At the MACE-MPA-0 (machine-learned potential) level, Fe4Pt4Ni (I4/mmm) shows a Hill shear modulus of 76.69 GPa, a Young's modulus (Voigt–Reuss–Hill average) of 203.3 GPa, a C11 of 312.8 GPa, a C12 of 123.3 GPa, a C13 of 164.1 GPa and a C33 of 225.4 GPa.